{"compound": "La6Ge2PS3", "space_group": "C2/m", "system": "neutral La-site vacancy (VLa), La-rich chemical potentials, position 4i, (x, y, z) = (0.5, 0, 0.75)", "method": "r²SCAN+rVV10", "defect formation energy [eV]": 4.87}